Calculated properties

clean arsenic-terminated silicon (001) surface, 2×1, reaction Bi (adatom) + As (top layer) → Bi (top layer) + As (adatom) (an adatom's exchange into the top layer), surface cell area 2.36 nm² by rev-vdW-DF2//r2SCAN+rVV10 (remark: not checked against measurements) → reaction barrier 1.45 eV, barrier for the reverse reaction 0.74 eV
amorphous In-Ga-Zn oxide (In:Ga:Zn = 4:1:1), O atom (of a hydroxyl; neighbours In at 2.07 Å (which has 6 O), In at 2.21 Å (4 O), In at 2.54 Å (7 O); H at 0.973 Å; 0.97 Å from the defect) at interstitial H (charge -1; as a hydroxyl; nearest metals In at 2.4 Å, In at 2.5 Å, In at 2.8 Å, In at 2.9 Å and In at 2.9 Å) by r2SCAN ΔSCF (remark: a learned potential made the glass; it may ionize in a larger cell; metals trap two of the electrons, and in HSE06 such forms are almost never as stable as charge +1; includes a lasting rearrangement of the glass; without the cell's charged background, about 0.2 eV higher per unit of positive charge) → O 1s core-level shift (CLS) from the mean O binding energy in the pristine film 1.58 eV
the aqueous cleavage of the B-N bond of B(OH)2-NHB(NH2)2 (a cluster model of boron nitride) by water (helped by H3PO4), 3 further explicit waters, etchant at 1 mol/L, associative path by r2SCAN-D4/SMD//B3LYP-D4 (remark: this method missed its lab check; the change with temperature is unreliable) → log10(k_Eyring/s⁻¹) per bond at 80 °C with 1 mol/L etchant 6.0, log10(k_Eyring/s⁻¹) per bond at 160 °C with 1 mol/L etchant 5.6
bare β-Si3N4(0001), reaction HfCl3* → HfCl2* + Cl* (further dissociation; following HfCl4 → HfCl3* + Cl*; the grafted Hf is bonded to three N of the surface), 1.50 nm² cell by r2SCAN+rVV10 → Bader atomic charge Q(Si) of the reacting atom in the transition-state structure 3.15 e, Bader atomic charge Q(N) of the reacting atom in the transition-state structure -2.39 e, Bader atomic charge Q(Hf) of the reacting atom in the transition-state structure 2.42 e, Bader atomic charge Q(Cl) of the reacting atom in the transition-state structure -0.77 e
rutile TiO2 codoped with 1 Pb_Ti and 2 F_O per 8 f.u., lowest-energy configuration found, zero stress, space group Imm2, ideal rutile axes a ≤ b by PBEsol (remark: the same calculation in PBEsol on the r2SCAN+rVV10 structure missed its lab check) → high-frequency dielectric constant along a 5.74, ε_∞ along b 5.74, ε_∞ (E ∥ c) 6.32
adsorbate-free Rh(111), reaction SiH2Cl2 → SiH2Cl* + Cl* (dissociative adsorption), surface cell area 0.99 nm² by RPBE//r2SCAN+rVV10 (remark: not checked against measurements; its electronic state is in doubt; r2SCAN+rVV10's magnetism here may be an artefact) → precursor-state adsorption energy before reaction (negative = bound) 0.32 eV
In-Ga-Zn oxide (amorphous, 3:1:2 metal atomic ratio), In atom (neighbours O at 2.05, 2.10, 2.10, 2.20 and 2.20 Å; nearest metal Zn at 2.98 Å; 5.02 Å from the defect) at an O vacancy (charge +1; the missing O was bonded to 3 In and 1 Ga; nearest metals In at 2.0 Å, In at 2.2 Å, In at 2.3 Å, Ga at 2.9 Å and Zn at 3.2 Å) by r2SCAN (remark: a learned potential made the glass; this form is never the stable one in HSE06) → s-projected atomic spin population (PAW sphere) 0.001 electrons, α minus β p-electron population in the atom's PAW sphere 0.001 electrons, atomic d spin population ρ_d within the PAW radius 0.000 electrons
gaseous AlH2(CH3CH(CH3)O), 10 Pa in 100 Pa of N2 by unimolecular rate theory on PBE0-D3(BJ) (remark: the same calculation in ωB97M-V missed its lab check on main-group rates) → decadic logarithm of the maximum total rate coefficient for single-step unimolecular decomposition in s⁻¹ at 100 °C -8.0, decadic logarithm of the maximum total rate coefficient for single-step unimolecular decomposition in s⁻¹ at 200 °C -2.8, decadic logarithm of the maximum total rate coefficient for single-step unimolecular decomposition in s⁻¹ at 300 °C 0.7, decadic logarithm of the maximum total rate coefficient for single-step unimolecular decomposition in s⁻¹ at 400 °C 2.9, temperature at which the maximum estimate of the total one-step unimolecular dissociation rate reaches 0.01 s⁻¹ 220 °C
short-circuited thin-film capacitor of (001)-oriented P4mm BaTiO3 contacted by the RuO2 planes of two SrRuO3(001) electrodes, 17 cation planes thick, ending in BaO, at -1% biaxial strain, cubic perovskite SrRuO3 strained to fit the film, abrupt single-domain model, at the interface that the polarization points away from by r2SCAN+rVV10 (remark: not checked against measurements) → height of the first electrode layer above the film's outermost cations 2.10 Å, out-of-plane buckling of the electrode's atomic layer adjacent to the film 0.09 Å, areal Bader charge density of the nearer half of the electrode -1.00 e/nm², average Bader charge of the film's outermost O atoms -1.18 e, greatest out-of-plane protrusion of the film's O atoms past its interfacial cation layer 0.06 Å
bare Ta(110), ordered monolayer of the carboxylic acid C5H10O2 (R-COOH → RCOO* + ½ H2, R = butyl), 3.72 molecules per nm², 2 per cell by rev-vdW-DF2 (remark: a carboxylate has bent over, and binds through its carbon too) → count of tail torsion angles in the gauche state 0 per cell, average number of bonds formed with the substrate 5 per molecule, average O–Ta bond length (molecule–surface) 2.18 Å, average C–Ta bond length (molecule–surface) 2.49 Å
clean molybdenum (110) surface, reaction [C4H9S]* + InMe3 → Me* + [C4H9S]InMe2* (InMe3 = trimethylindium) at a full inhibitor layer of butanethiol (bound by BuSH → C4H9S* + ½ H2; 5.9 per nm²), less one molecule per cell,, 1.54 nm² surface unit cell by rev-vdW-DF2//r2SCAN+rVV10 (remark: not checked against measurements; from a constrained structure, not a true saddle) → transition-state level, with the zero of energy at the separated reactants -0.34 eV
hydrolysis of the Si-O bond in Si(OH)3-OB(OH)2 (a borosilicate glass cluster model) by water in aqueous solution, model with 3 extra explicit waters, reacting associatively in pure water by ωB97M-V/C-PCM//B3LYP-D4 (remark: this method missed its lab check; in ωB97M-V/SMD it lies below a neighboring minimum, so is no barrier from that side) → first transition-state free energy referenced to the reactants at infinite separation (silicon–oxygen bond formation, 25 °C) 45.0 kJ mol⁻¹, ΔG(TS3, Si–O cleavage + H transfer) vs. separated reactants at 25 °C 74.2 kJ mol⁻¹